Simulation summary

free-standing rutile (P42/mnm) TiO2(100) slab with 6 cation layers, 2×2 cell, with 3 NH3 taken up on each face per 54 Å² cell; PBEsol on r2SCAN+rVV10 geometries (remark: not checked against measurements; sensitive to the arrangement of H); absolute vacuum-level difference between the two surfaces: 0.01 eV
freestanding HfO2 membrane with (101) faces and 2 cation layers, derived from the tetragonal P42/nmc polymorph, indexed on a 3.6 × 3.6 × 5.2 Å cell, with 4 H2O taken up on each face per 45 Å² cell; r2SCAN on r2SCAN+rVV10 geometries (remark: not checked against measurements; it may have no barrier to the lower form; sensitive to the arrangement of H; only metastable); absolute vacuum-level difference between the two surfaces: 0.00 eV
freestanding ZrO2 membrane with (101) faces and 5 cation layers, derived from the tetragonal P42/nmc polymorph, indexed on a 3.6 × 3.6 × 5.2 Å cell, with 4 HF taken up on each face per 45 Å² cell; r2SCAN+rVV10 (remark: not checked against measurements; sensitive to the arrangement of H); absolute vacuum-level difference between the two surfaces: 0.01 eV; ionisation energy minus that of the adsorbate-free film (taken from the bulk valence band edge, mean of both sides): -0.17 eV
free-standing (111) slab of monoclinic (P21/c) Hf0.5Zr0.5O2 with 5 cation layers, Hf and Zr in alternate planes, with 1 NH3 taken up on each face per 49 Å² cell; r2SCAN+rVV10 (remark: not checked against measurements; sensitive to the arrangement of H); absolute vacuum-level difference between the two surfaces: 0.02 eV; ionisation energy minus that of the adsorbate-free film (taken from the bulk valence band edge, mean of both sides): -1.19 eV
freestanding Ga2O3 membrane with (100) faces and 6 cation layers, taken from the β polymorph (C2/m), indexed on a 12.2 × 3.0 × 5.8 Å cell, 2×1 cell, with 2 × (O replaced by NH) on each face per 35 Å² cell; r2SCAN+rVV10 (remark: not checked against measurements; sensitive to the arrangement of H); absolute vacuum-level difference between the two surfaces: 0.00 eV; ionisation energy minus that of the adsorbate-free film (taken from the bulk valence band edge, mean of both sides): -1.50 eV
a free-standing (100) film of 6 cation layers cut from rutile (P42/mnm) SnO2, 2×1 cell, with 2 × (O replaced by NH) on each face per 30 Å² cell; PBEsol on r2SCAN+rVV10 geometries (remark: not checked against measurements; sensitive to the arrangement of H); absolute vacuum-level difference between the two surfaces: 1.00 eV
freestanding (100)-oriented film of rocksalt MgO (Fm-3m, 8 cation layers thick), 2×2 cell, with 4 HF taken up on each face per 35 Å² cell; LDA on r2SCAN+rVV10 geometries (remark: not checked against measurements; it may have no barrier to the lower form; sensitive to the arrangement of H; only metastable); absolute vacuum-level difference between the two surfaces: 2.25 eV
a free-standing (01-12) film of 8 cation layers cut from α (corundum, R-3c) Al2O3, indexed on a 4.8 × 4.8 × 13.0 Å cell, with 2 H2O taken up on each face per 24 Å² cell; r2SCAN on r2SCAN+rVV10 geometries (remark: not checked against measurements; sensitive to the arrangement of H); absolute vacuum-level difference between the two surfaces: 0.01 eV
unsupported w-ZnO(10-10) film (P6_3mc, 6 cation layers), 2×1 cell, with 3 HF taken up on each face per 34 Å² cell; PBEsol on r2SCAN+rVV10 geometries (remark: not checked against measurements; sensitive to the arrangement of H); absolute vacuum-level difference between the two surfaces: 0.02 eV